Calculated properties

## CrSmGe₃ [P6₃/mmc]
DFT-r2SCAN results
mean Bader charge (Sm): 1.58 e
mean Bader charge (Cr): 0.67 e
mean Bader charge (Ge): -0.75 e

## NpLa₂TlO₈ [P2/m]
DFT-r2SCAN results
mean Bader charge (Tl): 1.57 e
mean Bader charge (La): 2.21 e
mean Bader charge (Np): 2.90 e
mean Bader charge (O): -1.11 e

## FeTiV4O12 [C2]
r2SCAN+U results
mean Bader charge (Fe): 1.54 e
mean Bader charge (Ti): 2.43 e
mean Bader charge (V): 2.26 e
mean Bader charge (O): -1.08 e

## C₂₂H₄F₈O₂ [P-1]
r2SCAN+rVV10 results
mean Bader charge (C): 0.32 e
mean Bader charge (H): 0.14 e
mean Bader charge (O): -1.18 e
mean Bader charge (F): -0.67 e